CoIr3Ge4 (Pm) | LDA (remark: doubtful: it includes the strain energy of another functional's geometry) | ΔHf -0.3 eV per atom
InGa6P5As2 (R3m) | PBEsol | ΔHf -0.3 eV per atom